First-principles data

Q: What does r2SCAN+rVV10 give for WF6 adsorbed on bare AlN(10-10) (coverage 1.08 per nm², intact) (remark: partly dissociated, with a bond stretched by over 18%; at best metastable, as a reacted form is lower in r2SCAN+rVV10)?
A: The surface preparation energy (distortion to the adsorption geometry) is 2.45 eV, the adsorbate preparation energy is 5.68 eV, the adsorbate-surface interaction energy E_int at the adsorbed geometry is -12.17 eV and the dispersion component of the adsorption energy from the nonlocal correlation functional is -0.44 eV.

Task: estimate the transition-state theory on HSE06-D3(BJ)//r2SCAN+rVV10 result for the reaction O-[C3H9Si]* + MoCl5 → O-MoCl4* + [C3H9Si]Cl at a full inhibitor layer of (dimethylamino)trimethylsilane (bound by SiMe3(NMe2) + H* → SiC3H9* + C2H7N; 2.7 per nm²), less one molecule per cell, on amorphous WO3 with 4.1 OH per nm² (a model of tungsten's native oxide) (1.46 nm² cell, gas at 10 Pa) (remark: not checked against measurements; an unconfirmed saddle; one patch of a glass that a learned potential made; other bonds change too; with estimated vibrations).
Answer: lg(r_net / s⁻¹) per site, competing pathways excluded, T = 250 °C -22.7, lg(r_net / s⁻¹) per site, competing pathways excluded, T = 400 °C -17.7 and lg(r_net / s⁻¹) per site, competing pathways excluded, T = 550 °C -14.5

Q: What does LAK + Landauer transport give for an interstitial boron impurity at the (011) twin interface in C54 TiSi₂ (solute coverage 0.88 nm⁻², axes a < b < c) (remark: the same calculation in r2SCAN missed its lab check on pure metals' clean boundaries; may not be converged)?
A: The segregation-induced change in GB specific resistance is 0.168 fΩ m², the RA is 0.982 fΩ m², the electron reflection coefficient R (mean) is 37.7 % and the ballistic Landauer conductance per unit area is 0.3836 ×10¹⁵ S/m².

Q: What does RPBE give for Ta at the coincidence interface of Ru(0001) with TiN(001) (one solute atom per 1.01 nm², matched at 16:11 surface cells, rotated by 4.3°, TiN strained by 3.1% and -0.2%) (remark: the same calculation in r2SCAN missed its lab check; an idealized interface, with no sites tried inside the TiN)?
A: The Δ(2γ_int) per solute atom in the Rice-Wang model, solute on the TiN fracture surface (negative = embrittling) is 4.86 eV.

Q: What does r2SCAN+rVV10 give for one Kr atom in amorphous SiBCN (hydrogen content 8 at.%, cell composition Si₂₈B₂₄N₅₄C₈H₁₀) (most stable site in a single supercell, center 2.92 Å from the nearest unperturbed host atom, shortest guest–host distance d(Kr–H) = 2.93 Å) (remark: not checked against measurements; the glass is a bond-switching model)?
A: The gas insertion energy E_ins (w.r.t. the free gas, negative for binding) is -0.41 eV and the zero-point correction to the dissolution energy is 0.00 eV.

Task: estimate the DFT (PBEsol) result for a rutile (001) TiO₂/ZrO₂ SL (5 and 1 cation planes in turn, stress-free, space group Cmcm, the ideal rutile cell's axes a ≤ b, single domain at 0 K and fixed strain) (remark: the same calculation in r2SCAN+rVV10 missed its lab check; the rutile cell can't hold a distortion that may lower it; undoped rutile TiO2 comes out much too soft).
Answer: dielectric constant κ normal to the layers, averaged over the field range ±1 MV/cm 282, P(1 MV/cm) − P(0) normal to the layers 24.90 μC/cm2 and stored energy density U at 1 MV/cm along the stacking direction 8.33 J/cm³

Q: What does r2SCAN+rVV10 give for the etch step (*O)3SiF + HCOOH(g) → (*O)2SiF(OCHO) + *OH (HCOOH breaking the Si-O back bond) on amorphous SiO₂ with a surface OH concentration of 4.1 × 10¹⁴ cm⁻² (at the silicon atom that originally has one 1.59 Å Si-F bond and 1.60, 1.61 and 1.63 Å Si-O bonds, losing the 1.63 Å bond, 1.45 nm² per cell) (remark: one patch of a glass that a learned potential made; one site of one small amorphous model; the reference surface relaxed to a lower form; the surface is metastable, as it has a lower form)?
A: The Si-O distance at the transition state (a bond that the reaction forms) is 1.72 Å, the O-H distance at the transition state (a bond that the reaction forms) is 1.05 Å, the scissile O–H bond length in the transition structure is 1.40 angstrom and the scissile Si–O bond length in the transition structure is 2.10 angstrom.

Q: What does PBE0-D3(BJ)/SMD//B3LYP-D4 give for the aqueous oxidation of the Si-B bond of SiH2(OH)-BH3⁻ (a cluster model of boron-doped silicon) by H2O2 (3 further explicit waters, etchant at 1 mol/L, one-step oxidation) (remark: this method missed its lab check; the change with temperature is unreliable; B3LYP-D4 and ωB97M-V disagree, so the saddle may be misplaced)?
A: The base-10 logarithm of the per-bond Eyring rate in s⁻¹ at 80 °C and an etchant concentration of 1 mol L⁻¹ is -6.3.

Q: What does rev-vdW-DF2 give for the reaction Co(C2H5)Cl* → Co(C2H4)Cl* + H* on Al/Co-terminated CoAl(110) (remark: this method missed its lab check; the program warned about an electronic state; the barrier may be too low, as DFT didn't follow the whole path)?
A: The activation barrier relative to the adsorbed reactant is 0.43 eV.

Task: estimate the r2SCAN on r2SCAN+rVV10 geometries result for a surface Co atom (bonded to H and 7 Si, and to Al of the adsorbate; 0.4 Å below the adsorbate-free surface's top heavy atom) beside reacted AlHMe2 (split into CH3Al (on Co and Si), H (on Co and Si) and CH3 (on Si)) on bare CoSi2(111), ending in a Si-Co-Si trilayer (coverage 0.91 per nm²) (remark: other products may be lower).
Answer: Bader effective charge of cobalt in the ground state -0.91 e and final-state Bader charge of Co, including the core-hole charge -0.64 e

Task: estimate the r2SCAN+rVV10 result for hydroxylated bixbyite In₂O₃(111) (3.4 bridging OH nm⁻²) after exchange of 2.3 OH nm⁻² for Br (simulation cell with a 1.78 nm² cross-section parallel to the surface) (remark: from a provisional projection).
Answer: Br-In ICOHP (avg.), added Br attached to 2 In -2.71 eV and ICOBI-derived mean bond order of Br–In bonds formed by added Br having 2 In in the first coordination shell 0.41

Q: What does PBEsol ΔSCF on r2SCAN+rVV10 geometries give for an O atom (bonded to Mo, and to Mo of the surface) of intact adsorbed MoO2Cl2 on Mo(110) (clean surface) (surface concentration Γ = 0.89 nm⁻²) (remark: its lab check passed, but had no case like this; partly dissociated, with a bond stretched by over 18%; at best metastable, as a reacted form is lower)?
A: The E_B(O 1s) (E_F = 0, calibrated to one experimental line) is 530.12 eV.